DFT results

pristine p(2×2)-reconstructed Ge(100) with buckled dimers, surface Ge atom (bonded to 3 Ge, and to Sn of the adsorbate; 0.8 Å below the adsorbate-free surface's top heavy atom) beside the adsorbed product of the step Sn(NMe2)4 → Sn(NMe2)3* + NMe2*, at a coverage of 0.78/nm² by r2SCAN ΔSCF on r2SCAN+rVV10 geometries (remark: its lab check passed, but had no case like this; a 3p hole stands in for the 3d one; the product may have lower forms) -> BE(Ge 3d5/2) relative to E_vac of the surface prior to adsorption (single-line experimental calibration) 34.23 eV, Ge 3d5/2 BE shift from the substrate signal 0.44 eV, initial-state contribution to the Ge 3d5/2 core-level shift relative to the substrate peak 0.42 eV, final-state contribution to the Ge 3d5/2 core-level shift relative to the substrate peak 0.02 eV
pristine copper (111) substrate, Ge atom (bonded to 4 O, and to Cu of the surface) of intact adsorbed Ge(OMe)4, at a coverage of 1.14/nm² by r2SCAN ΔSCF on r2SCAN+rVV10 geometries (remark: its lab check passed, but had no case like this; a 3p hole stands in for the 3d one; at best metastable, as a reacted form is lower) -> EB(Ge 3d5/2) (EF = 0, calibrated to one experimental line) 29.69 eV